Simulation summary

compound	space group	case	method	result
MoReS2Te2	Cm	+3.6% shear strain between [001] and [010]	r2SCAN+D3(BJ)	mean nearest-neighbor separation 2.482 Å; shortest Mo–neighbor distance in the first coordination shell 2.397 Å; maximum distance from Mo to its first-shell neighbors 2.747 Å
GePu	Pnma	(100) in-plane biaxial strain of +1.5%, no out-of-plane cell relaxation	GGA-PBEsol	mean nearest-neighbor separation 2.807 Å; shortest Pu–neighbor distance in the first coordination shell 2.970 Å; maximum distance from Pu to its first-shell neighbors 3.431 Å
B1 aluminum nitride	-	uniaxial [110] strain of -3%, laterally clamped	HSE	mean nearest-neighbor separation 1.985 Å; shortest N–neighbor distance in the first coordination shell 1.985 Å; maximum distance from N to its first-shell neighbors 2.015 Å
CoNiP₄W₂	P-3m1	sheared by +3% between the [0001] and [1-100] axes	r²SCAN	mean nearest-neighbor separation 2.293 Å; shortest Co–neighbor distance in the first coordination shell 2.234 Å; maximum distance from Co to its first-shell neighbors 2.279 Å
C₁₆H₁₆N₂Se₄	P-1	in the C₁₆H₁₆N₂S₄ lattice	r2SCAN+D3(BJ)	mean nearest-neighbor separation 1.214 Å; average distance from the Se site to the atoms in its nearest-neighbour shell 1.868 Å
CdI2-type silicon disulfide	-	sheared by +2.25% between the [0001] and [11-20] axes	HSE06+D3	mean nearest-neighbor separation 2.287 Å; shortest S–neighbor distance in the first coordination shell 2.287 Å; maximum distance from S to its first-shell neighbors 2.289 Å
Cu₂MnSSe₃Si	Cm	in the Cu₂CdSiSSe₃ lattice	r²SCAN	mean nearest-neighbor separation 2.295 Å; avg. NN distance at the Mn site (4 neighbors) 2.563 Å
Mg₂O₆PbZr	R3	(0001) in-plane biaxial strain of +3%, no out-of-plane cell relaxation	HSE	mean nearest-neighbor separation 2.096 Å; shortest Mg–neighbor distance in the first coordination shell 2.108 Å; maximum distance from Mg to its first-shell neighbors 2.249 Å
Co₇CuNi₂	P3m1	uniaxial [0001] strain of -3.6%, laterally clamped	r²SCAN	mean nearest-neighbor separation 2.400 Å; shortest Ni–neighbor distance in the first coordination shell 2.414 Å; maximum distance from Ni to its first-shell neighbors 2.473 Å
Ba2LaCoO6	Fm-3m	+2% biaxial strain in the (001) plane, other dimensions held	r²SCAN	mean nearest-neighbor separation 2.148 Å; shortest La–neighbor distance in the first coordination shell 2.303 Å; maximum distance from La to its first-shell neighbors 2.381 Å
MgGeN2	R-3m	+1% uniaxial strain along [1-100], other dimensions held	HSE	mean nearest-neighbor separation 2.070 Å; shortest Ge–neighbor distance in the first coordination shell 2.027 Å; maximum distance from Ge to its first-shell neighbors 2.044 Å
NaFe2Sb2	I4/mmm	+1.6% uniaxial strain along [100], other dimensions held	GGA-PBEsol	mean nearest-neighbor separation 2.708 Å; shortest Fe–neighbor distance in the first coordination shell 2.472 Å; maximum distance from Fe to its first-shell neighbors 2.603 Å